Calculated properties

## HfSrS₂ in P6₃/mmc, no. 194
r2SCAN results
magnetization M: 0.00 μB per atom

## Zr₂RhMnTe₂ in P-4m2, no. 115
r2SCAN+rVV10 results
volume per atom: 19.7 Å³/atom

## Co7Si12O24Cl14 in P-3
r2SCAN+U+rVV10 results
ΔHf: -2.31 eV/atom

## Ag2InAlTe4 in Pc
HSE06 results
calculated band gap Eg: 1.53 eV

## Cu2WTe4 in I-42m
r2SCAN results
shear elastic modulus: 13 GPa
E-modulus: 32 GPa

## Pt₈AsS₁₅ in P2/m, no. 10
r2SCAN results
shear elastic modulus: 26 GPa
E-modulus: 67 GPa

## awaruite (Ni₃Fe), j: 0.3, double counting: fixed, bands: r2scan, kelvin: 600
r2SCAN+DMFT at 600 K with J = 0.3 eV and a fixed double counting results
relative change in resistivity for a tenfold reduction in the assumed scattering rate: 51 %

## CaYPS in R3m
r2SCAN+rVV10 results
shear elastic modulus: 52 GPa
E-modulus: 125 GPa

## AgOs₂B₃ in P-3m1, no. 164
Meep, on r2SCAN+rVV10 results
image contrast of the mask's dense lines: 97.1 %
best focus (BF) difference between two pitches on the photomask: 5.4 nm

## In₂LiS₄ in Fd-3m, no. 227
r2SCAN+rVV10 results
plasma frequency ωp along a: 1.60 eV
ωp (E ∥ b): 1.60 eV
c-axis plasma energy ħω_p: 1.60 eV
highest Drude plasma frequency along any direction: 1.60 eV

## SmKO₂ in P6₃/mmc, no. 194
r2SCAN+rVV10 results
highest zone-centre vibrational wavenumber excluding the longitudinal-optical (LO) shift: 481 1/cm
ν (strongest IR line): 241 1/cm
IR intensity ratio I_max/ΣI: 78 %
IR intensity of the strongest mode: 2045 km/mol per formula unit
total integrated infrared absorption intensity per unit volume: 38.70 km/mol per Å³

## NaLiBrCl in R3m
r2SCAN results
ΔHf: -1.86 eV/atom